DFT results

amorphous InGaZnO4, O atom (bonded to 1 In and 2 Ga; 2.43 Å from the defect) at an O vacancy (charge +2; the missing O was bonded to 3 In and 1 Ga; nearest metals Ga at 2.1 Å, In at 2.3 Å, In at 2.4 Å, In at 2.5 Å and Zn at 3.1 Å) by LAK on r2SCAN geometries (remark: such values missed their lab check; a learned potential made the glass; includes a lasting rearrangement of the glass) → ¹⁷O quadrupolar coupling constant C_Q 6.70 MHz